Simulation summary

Q: What does r2SCAN + a Boltzmann size-effect model give for Co2CaSi2 in #139 ((101) top surface, current in that plane and perpendicular to [010], single crystal with fully diffuse surfaces) (remark: not checked against measurements; its bulk resistivity comes from a calculation that missed its lab check)?
A: The ρ_film (5 nm, 295 K) is 21.7 μΩ·cm, the ρ_film (10 nm, 295 K) is 15.3 μΩ·cm and the ρ_film (20 nm, 295 K) is 11.9 μΩ·cm.

Q: What does r2SCAN-D4//ωB97X-D3(BJ) give for dissociative electron attachment to gas-phase Zn(GeH3)Cl producing ZnCl⁻ and GeH3 (remark: not checked against measurements)?
A: The thermodynamic energy threshold E_thr at 0 K is 0.83 eV.

Q: What does scalar-relativistic r2SCAN give for the neon–scandium neutral-atom pair in isolation (lowest electronic state found, positive if the Sc end is positive)?
A: The dipole moment at a separation of 1.5 Å is -1.73 D, the dipole moment at a separation of 1.6 Å is -1.86 D, the dipole moment at a separation of 1.8 Å is -2.16 D, the dipole moment at a separation of 2 Å is -2.39 D, the dipole moment at a separation of 2.2 Å is -1.75 D and the dipole moment at a separation of 2.4 Å is -1.52 D.

Task: estimate the LDA on r2SCAN+rVV10 geometries result for an m-ZrO2 (011) slab in vacuum (P21/c, 8 cation layers) (with 3 HF taken up on each face per 38 Å² cell) (remark: not checked against measurements).
Answer: surface formation energy (mean of both faces, relative to the crystal and free HF at 0 K) -1.05 J m-2, energy above the monoclinic bulk (space group P21/c), with HF referenced to the free molecule at 0 K -309.4 meV per cation and mean HF uptake energy per molecule, relative to the adsorbate-free film (negative if downhill) -2.158 eV

Q: What does r2SCAN meta-GGA give for a Zn atom (bonded to 4 O at 1.90 to 2.07 Å) in a-InGaZnO4 at a low density of 5.24 g/cm³ (defect-free, quenched sample 4) (remark: such values missed their lab check; a learned potential made the glass)?
A: The ⁶⁷Zn quadrupole coupling C_Q (eQV_zz/h) is 16.1 MHz and the η (EFG) is 0.33.

Q: What does r2SCAN+rVV10 give for a Cl atom (bonded to Si of the surface; one of 2 alike) of reacted ZrCl4 (split into Cl2Zr (on Si) and 2 × Cl (on Si)) on bare Si(100), with buckled dimers (p(2×2)) (coverage 0.85 per nm²) (remark: other products may be lower)?
A: The adsorbate–surface Cl–Si bond length is 2.07 angstrom and the height along the surface normal, measured from the adsorbate-free slab's topmost heavy atom is 1.6 angstrom.

Task: estimate the scalar-relativistic LDA result for the helium–hafnium neutral-atom pair in isolation (lowest electronic state found, classical scattering by the repulsive part of the potential, by centre-of-mass energy) (remark: not checked against measurements).
Answer: transport cross-section σtr at E = 100 eV 1.71 Å², transport cross-section σtr at E = 300 eV 0.885 Å², transport cross-section σtr at E = 1000 eV 0.381 Å² and transport cross-section σtr at E = 3000 eV 0.154 Å²

Q: What does r2SCAN meta-GGA give for vulcanite CuTe in Pmmn (r2SCAN structure, axes a < b < c) (remark: without dispersion, so weakly bound layers or chains may lie too far apart; the lattice has imaginary phonons at 295 K in one or more functionals)?
A: The areal ballistic conductance for transport normal to the (001) plane is 0.0585 ×10¹⁵ S/m², the areal ballistic conductance for transport normal to the (100) plane is 0.604 ×10¹⁵ S/m², the areal ballistic conductance for transport normal to the (010) plane is 0.451 ×10¹⁵ S/m², the areal ballistic conductance for transport normal to the (110) plane is 0.635 ×10¹⁵ S/m², the areal ballistic conductance for transport normal to the (101) plane is 0.553 ×10¹⁵ S/m² and the areal ballistic conductance for transport normal to the (011) plane is 0.398 ×10¹⁵ S/m².

Task: estimate the r2SCAN+rVV10 result for a 180° ferroelectric domain wall lying in the (11-20) plane of wurtzite AlN (the armchair inversion boundary, at -4% biaxial strain across the polar axis) (remark: not checked against measurements; small changes of the gap are unreliable).
Answer: theoretical bandgap energy (of a single domain, on the supercell's k-mesh) 5.34 eV, theoretical bandgap energy (with the walls, on the supercell's k-mesh) 5.41 eV, ΔEv (relative to single domain) -0.06 eV and conduction band minimum relative to that of a single domain 0.01 eV

Task: estimate the ωB97M-V//ωB97X-D3(BJ) result for F-atom loss on electron ionization of gaseous WHF (products: WH⁺ + F + 2 e⁻) (remark: not checked against measurements).
Answer: thermodynamic energy threshold E_thr at 0 K 13.63 eV

Task: estimate the ωB97M-V//ωB97X-D3(BJ) result for the dissociation of gas-phase GeH(NH2)3⁺ into Ge(NH2)3⁺ and H (remark: not checked against measurements).
Answer: ΔE_diss(0 K) 0.83 eV

Q: What does rev-vdW-DF2//r2SCAN+rVV10 give for the reaction [C5H7O2]* + Mo(NMe2)4 → NMe2* + [C5H7O2]Mo(NMe2)3* (Mo(NMe2)4 = tetrakis(dimethylamido)molybdenum) at a full inhibitor layer of acetylacetone (enol) (bound by Hacac + OH* → C5H7O2* + H2O; 3.6 per nm²), less one molecule per cell, on amorphous Al2O3 surface with an OH density of 7.2 nm⁻² (1.11 nm² cell) (remark: not checked against measurements; one patch of a glass that a learned potential made; the slab has a lower form)?
A: The energy change of reaction from isolated reactants to adsorbed products is 0.79 eV.

Q: What does PBE0-D3(BJ)//ωB97X-D3(BJ) give for gaseous W(CO)3(PH3)⁺ (doublet, cation of: tricarbonyl(phosphine)tungsten)?
A: The Eel(quartet) − Eel(doublet) is 0.42 eV.

Task: estimate the PBE0-D3(BJ) result for the gas-phase reaction SiH3(NCO) → SiH2 + HNCO (remark: not checked against measurements).
Answer: reaction enthalpy at 298 K 316.4 kJ mol⁻¹ and reaction entropy ΔSr (298 K, 1 bar) 142 J/(mol K)

Q: What does scalar-relativistic MP2 give for the boron–krypton neutral-atom pair in isolation (lowest electronic state found, relative to the separate atoms) (remark: not checked against measurements)?
A: The interaction energy at a separation of 0.4 Å is 788.3 eV, the interaction energy at a separation of 0.45 Å is 572.3 eV, the interaction energy at a separation of 0.5 Å is 425.0 eV, the interaction energy at a separation of 0.6 Å is 250.8 eV, the interaction energy at a separation of 0.7 Å is 159.3 eV and the interaction energy at a separation of 0.8 Å is 104.5 eV.

Q: What does ωB97M-V//ωB97X-D3(BJ) give for the gas-phase ion-pair formation e⁻ + WF5(NHtBu) → WF4(NHtBu)⁺ + F⁻ + e⁻ (remark: not checked against measurements)?
A: The thermodynamic energy threshold E_thr at 0 K is 8.88 eV.